{"formula": "alpha-La2W2O9", "xc": "r2SCAN", "energy of a vacancy of O in a face [eV]": 5.05}
{"formula": "HfWO4", "sg": "Cmmm", "case": "element: O", "xc": "r2SCAN+U", "energy of a vacancy of O in a face [eV]": 4.85}
{"formula": "PbV2O7", "sg": "P-31c, #163", "case": "element: O", "xc": "r2SCAN+U", "energy of a vacancy of O in a face [eV]": 0.99}
{"formula": "Mg2VO4", "sg": "I41/amd, #141", "xc": "r2SCAN+U", "energy of a vacancy of O in a face [eV]": 4.91}
{"formula": "Ba3Bi2O6", "sg": "I4/mmm, #139", "xc": "r2SCAN", "energy of a vacancy of O in a face [eV]": 3.82}
{"formula": "double perovskite Sr2MgMoO6", "sg": "I4/m, #87", "case": "element: O", "xc": "r2SCAN", "energy of a vacancy of O in a face [eV]": 4.21}
{"formula": "V5O12", "sg": "P21/c, #14", "xc": "r2SCAN+U", "energy of a vacancy of O in a face [eV]": 1.34}
{"formula": "HfV2O7", "sg": "Pmmn", "case": "element: O", "xc": "r2SCAN+U", "energy of a vacancy of O in a face [eV]": 4.70}
{"formula": "SrFeO4", "sg": "I41/a, #88", "case": "element: O, face: (0 0 1)", "xc": "r2SCAN", "energy of a vacancy of O in a face [eV]": 0.87}
{"formula": "Y2NiCrO6", "sg": "P21/c, #14", "case": "element: O", "xc": "r2SCAN+U", "energy of a vacancy of O in a face [eV]": 1.71}
{"formula": "Sr8AlV3O16", "sg": "C2/m", "case": "element: O", "xc": "r2SCAN+U", "energy of a vacancy of O in a face [eV]": 4.06}
{"formula": "LiMoO2", "sg": "R-3m, #166", "xc": "r2SCAN+U", "energy of a vacancy of O in a face [eV]": 4.98}
{"formula": "Mg2NiO4", "sg": "P4122, #91", "case": "element: O", "xc": "r2SCAN", "energy of a vacancy of O in a face [eV]": 1.89}
{"formula": "MnO2", "sg": "Pbca, #61", "case": "element: O", "xc": "r2SCAN", "energy of a vacancy of O in a face [eV]": 1.58}
{"formula": "Ca10FeMo9O40", "sg": "I-4, #82", "case": "element: O", "xc": "r2SCAN+U", "energy of a vacancy of O in a face [eV]": 0.16}
{"formula": "La2CoVO6", "sg": "P21/c, #14", "case": "element: O", "xc": "r2SCAN", "energy of a vacancy of O in a face [eV]": 3.64}
{"formula": "TiV4O12", "sg": "P213, #198", "case": "element: O", "xc": "r2SCAN", "energy of a vacancy of O in a face [eV]": 0.40}
{"formula": "NiIn3V4O16", "sg": "P-1", "case": "element: O", "xc": "r2SCAN+U", "energy of a vacancy of O in a face [eV]": -0.92}
{"formula": "K2VO(P2O7)", "sg": "P212121, #19", "xc": "r2SCAN+U", "energy of a vacancy of O in a face [eV]": 4.04}
{"formula": "Ce2Y2UO10", "sg": "R-3m, #166", "case": "element: O", "xc": "r2SCAN", "energy of a vacancy of O in a face [eV]": 2.73}
{"formula": "Nd2Te3O12", "sg": "C2/c", "xc": "r2SCAN", "energy of a vacancy of O in a face [eV]": 0.49}
{"formula": "NaPbVO5", "sg": "C2/c, #15", "case": "element: O", "xc": "r2SCAN+U", "energy of a vacancy of O in a face [eV]": 0.60}
{"formula": "Ca2FeAlO6", "sg": "P21/c, #14", "case": "element: O", "xc": "r2SCAN+U", "energy of a vacancy of O in a face [eV]": -0.53}
{"formula": "Co2TeO6", "sg": "P42/mnm, #136", "case": "element: O, u: Co 1.0", "xc": "r2SCAN+U with 1 eV on Co", "energy of a vacancy of O in a face [eV]": 0.70}